| Compound | Space group | System | Method | Remark | Result |
|---|---|---|---|---|---|
| CHCHCHCHCH adsorbed on Rh(100) | - | - | optB88-vdW//rev-vdW-DF2 | the same calculation in rev-vdW-DF2 missed its lab check | E_form using CH4 gas and H2 gas as references 3.84 eV |
| Sr,Ta:Hf0.5Zr0.5O2, orthorhombic Pbcn, 3.12% Sr + 6.25% Ta on cation sites | - | stress-free, one quasi-random Zr15Hf14Ta2SrO64 cell | HSE06 on r2SCAN+rVV10 geometries | not checked against measurements | energy relative to the polar orthorhombic Pca2_1 phase 16.1 meV per formula unit |
| Ni interstitial in a-Zr2Al2O7 | - | charge +2, mean over cells | DFT (r2SCAN) | a learned potential made the glass | Bader charge of Ni at the transition state of migration 1.15 e; total magnetisation at the diffusion saddle point 2 μ_B; Ni nearest-neighbor distance at the top of the migration barrier 1.85 Å; elastic strain energy of the glass network at the migration transition state 3.49 eV |
| dissociation of bis(trimethylsilyl)amide from AsCl2(hmds) in the gas phase | - | hmds: bis(trimethylsilyl)amido | PBE0-D3(BJ)//ωB97X-D3(BJ) | not checked against measurements | ΔE_diss(0 K) 3.12 eV |
| amorphous indium zinc oxide with an atomic In:Zn ratio of 1:2 | - | H atom (of a hydroxyl; nearest O at 1.003 and 1.65 Å; its O has Zn at 2.02 Å (which has 4 O), In at 2.15 Å (6 O), In at 2.26 Å (6 O)) at interstitial H (charge +1; as a hydroxyl; nearest metals Zn at 2.2 Å, Zn at 2.5 Å, In at 2.6 Å, In at 2.6 Å and In at 2.8 Å) | HSE06 on r2SCAN geometries | such values missed their lab check, which had only other elements; a learned potential made the glass | quadrupolar coupling C_Q(²H) 0.186 MHz; EFG asymmetry parameter η 0.06 |
| amorphous indium gallium oxide with an atomic In:Ga ratio of 1:2 | - | O atom (bonded to 2 In and 2 Ga; 3.92 Å from the defect) at interstitial H (charge -1; as a hydroxyl; nearest metals Ga at 2.4 Å, In at 2.8 Å, Ga at 2.9 Å, Ga at 3.1 Å and Ga at 3.4 Å) | DFT (r2SCAN) | such values missed their lab check; a learned potential made the glass; metals trap two of the electrons, and in HSE06 such forms are almost never as stable as charge +1 | ¹⁷O NMR quadrupolar coupling parameter C_Q 1.75 MHz; EFG asymmetry parameter η 0.87 |
| hydroxylated monoclinic ZrO2(-111), with 4.5 bridging OH per nm² | - | reaction O-AlEt2* + H2O → O-AlEt(OH)* + C2H6 (co-reactant's ligand exchange; following O-H* + AlEt3 → O-AlEt2* + C2H6; the grafted Al is bonded to two O of the surface), 1.33 nm² cell | r2SCAN+rVV10 | this method missed its lab check on barriers; a higher saddle may lie on the way; a lower path may exist; other bonds change too; the barrier may be largely the molecule's release from another site | reverse activation energy relative to the adsorbed products 2.61 eV |
| Ir(111) with no preadsorbed species | - | band of the antisymmetric Mo-F stretch of F bonded to Ir and Mo (one mode per cell) at the reacting site after the step MoF6 → MoF5* + F*, 1.0 nm² cell | r2SCAN+rVV10 | the product may have lower forms | mean length of the bonds involved in the stretch 2.141 Å; k_∥ (Cartesian, interatomic, along the bond) 1.8 eV/Å² |
| monoclinic HfO2 | P21/c | Y on Hf's site next to interstitial H, in its lowest form at each charge | DD-r2SCAN | not checked against measurements | transition level ε(+1/0) measured from the VBM 0.77 eV; rate of change with pressure of E_T − E_V for the (+1/0) level 2 meV/GPa; pressure coefficient of the energy separation from the (+1/0) level up to the CBM 6 meV/GPa |
| diffusion of the pair of substitutional P and a vacancy on Al sites along the Σ5 (310)[001] symmetric tilt grain boundary in CsCl-type IrAl | - | - | RPBE | not checked against measurements | segregation energy of the defect from the IrAl lattice interior (negative = trapped at the boundary) -1.50 eV |
| MgSiO3 glass | - | one Ne atom | transition-state theory on PBE0-D3(BJ) on r2SCAN+rVV10 geometries | not checked against measurements; a learned potential made the glass; uncertain by an order of magnitude or more; a real film may be far more permeable; in some cells counted from a lower form of the glass | base-10 logarithm of the dilute-gas permeability P in mol/(m s Pa) at 25 °C, median across 5 cells -43.2; base-10 logarithm of the dilute-gas permeability P in mol/(m s Pa) at 200 °C, median across 5 cells -32.3; base-10 logarithm of the dilute-gas permeability P in mol/(m s Pa) at 400 °C, median across 5 cells -26.8; base-10 logarithm of the dilute-gas permeability P in mol/(m s Pa) at 900 °C, median across 5 cells -21.2 |
| the gas-phase ligand exchange ReF6 + AlH3 → ReHF5 + AlH2F | - | - | ωB97X-D3(BJ) | - | transition-state entropy at 298 K and 1 bar (relative to the separated reactants, doublet path, step 1 of 2) -147.6 J/(mol K); zero-point contribution to the transition-state enthalpy (relative to the separated reactants, doublet path, step 1 of 2) 11.9 kJ/mol |
| amorphous In-Ga-Zn-O (In:Ga:Zn = 5:1:3) | - | In atom (bonded to 5 O; 3.26 Å from the defect) at interstitial H (charge +1; as a hydroxyl; nearest metals Zn at 2.3 Å, Zn at 2.4 Å, Zn at 2.6 Å, In at 2.8 Å and Zn at 3.0 Å) | LAK on r2SCAN geometries | such values missed their lab check, which had only other elements; a learned potential made the glass | QCC C_Q for In-115 -217 MHz |
| bixbyite-structured In2O3 (111) surface without adsorbates | - | etch step F2(g) → F (on 1 In and 1 O) + F (on 2 In), with the surface's In-O parted (F2 breaking its F-F bond), 1.78 nm² cell | r2SCAN+rVV10 | - | vacuum-aligned HOMO level of the starting slab -6.52 eV; slab LUMO energy vs. vacuum before the reaction step -5.13 eV; outward supercell dipole with surface-bound products minus that of the starting surface -0.17 e Å |
| product complex of the gas-phase ligand exchange Ni(acac)2 + Al(CH3)2Cl → Ni(acac)Cl + Al(acac)(CH3)2 | - | triplet; acac: acetylacetonate | PBE0-D3(BJ)//ωB97X-D3(BJ) | not checked against measurements; a ground state's spin is unsure | H − H(separated reactants) at 298 K -137.1 kJ/mol |
| 4H-SiC | P63mc | Ti on Si's site next to interstitial O, 4H polytype, charge +1, spin 1/2, on the quasi-cubic site of Si, about Cs symmetry, nucleus: Si with 1 O at 1.69 Å and 3 C at 1.83 to 1.86 Å, 2.67 Å from the atom with the most spin | hybrid DFT (HSE06) | - | local spin population from Voronoi analysis 0.012 electrons; s-orbital spin population in the atom's PAW sphere 0.002 electrons; N_p↑ − N_p↓ in the atom's PAW sphere 0.009 electrons; atomic d spin population ρ_d (PAW sphere) 0.004 electrons |
| amorphous In-Ga-Zn-O (In:Ga:Zn = 3:2:1) | - | Ga atom (neighbours O at 1.84, 1.85 and 1.93 Å; H at 1.57 Å; nearest metal In at 2.98 Å; 1.57 Å from the defect) at an O vacancy holding one H (charge +1; as H on metal; the missing O was bonded to 1 In and 2 Ga; nearest metals Ga at 1.7 Å, Ga at 2.1 Å, In at 2.5 Å, Ga at 3.0 Å and Zn at 3.6 Å) | HSE06 on r2SCAN geometries | such values missed their lab check; a learned potential made the glass | ⁷¹Ga quadrupole coupling constant (C_Q) 25.1 MHz; EFG asymmetry parameter η 0.14 |
| HfO2/SiO2 on Si(110) | - | Hf atom (bonded to 6 O at 1.96 to 2.16 Å; 5.5 Å from the defect's centre; 1.4 Å into the amorphous HfO2 from the SiO2/HfO2 interface nearest the channel's lower face) at interstitial H (charge +1; 1.5 Å into the amorphous SiO2 from the Si/SiO2 interface at the channel's lower face) in a stack | HSE06 ΔSCF | atoms' shifts narrowly missed their lab check; one small model of the interface; without the defect, a final state kept from drawing electrons into an empty level; a final state kept from drawing electrons into an empty level; the frozen core made Hf's shifts 21% too large in test molecules | Hf 4f binding energy shift with respect to the same atom without the defect 0.13 eV |
| W substituting for Ru at the Σ7 (321)[-111] symmetric tilt grain boundary in CsCl-type RuAl | - | substituting for Ru 1.4 Å from the boundary plane, one solute atom per 1.00 nm² | DFT (r2SCAN) | not checked against measurements | solute binding energy relative to a substitutional site in bulk RuAl, negative if bound -0.56 eV |
| cubic BN | F-43m | Ni substitutional on B (Ni_B), charge -1, spin 1, about Cs symmetry, nucleus: B with 4 N at 1.50 to 1.59 Å, 2.54 Å from the atom with the most spin, mean of 2 alike | DD-PBE0 on HSE06 geometries | - | ¹¹B isotropic HFCC 3.06 MHz; A_dip(¹¹B) (A∥ = A_iso + 2A_dip) 1.25 MHz; nuclear quadrupole coupling constant of ¹¹B -0.60 MHz; local spin population from Voronoi analysis 0.007 electrons |
| B-segregated Ir(111)/wz-AlN(000-1) coincidence interface, N-terminated | - | one solute atom per 0.77 nm², matched at 4:3 surface cells, rotated by 30°, AlN strained by 1% and 1% | DFT (r2SCAN) | this method missed its lab check; an idealized interface, with no sites tried inside the AlN; the fracture surfaces are metastable; includes a transfer of charge that parted faces wouldn't have | change in ideal work of separation per segregant atom, Rice-Wang thermodynamic model, segregant on the AlN fracture surface (negative if embrittling) -2.59 eV; areal change in work of separation caused by the solute (negative if embrittling), solute on the AlN fracture surface -0.54 J/m^2 |
| adsorbate-free W2N(001) (tetragonal, β-Mo2N prototype) | - | ordered monolayer of the thiol C10H5F17S (R-SH → RS* + ½ H2, R = 1H,1H,2H,2H-perfluorodecyl), 2.18 molecules per nm², 2 per cell | BEEF-vdW on rev-vdW-DF2 geometries | not checked against measurements | substrate work function before coating 4.18 eV |
| rhombohedral LaAlO3 | R-3c | Rh on La's site | DD-RSH-CAM | less sure for a partly filled d or f shell; r2SCAN misplaces the host's 4f levels; a charge may not be stable; the host's gap may be too wide | transition level ε(−2/−3) measured from the VBM 6.19 eV; transition level ε(−2/−3) measured down from the CBM 0.23 eV |
| normal Si–O bond near the SiO2/Ge interface on the (001) face | - | 1.8 Å into the amorphous SiO2 from interface 1, total charge 0, reaction: Si-O + H2 → Si-H + H-O | r2SCAN + transition-state theory with a kT/h prefactor | one path at one site in one model; may include a change elsewhere in the stack; not checked against measurements | base-10 logarithm of the zero-point-corrected forward rate in s⁻¹ at 125 °C -18.7; base-10 logarithm of the zero-point-corrected forward rate in s⁻¹ at 400 °C -5.5; log10 k_−1 (k_−1 in s⁻¹, reverse step, ZPE-corrected) at 125 °C -0.7; log10 k_−1 (k_−1 in s⁻¹, reverse step, ZPE-corrected) at 400 °C 5.1 |